First-principles data

formula, space group, system, method, computed lowest direct band-gap energy E_dir [eV]
Al2Se5, C2/m, at 4.5 GPa, M05-2X, 4.332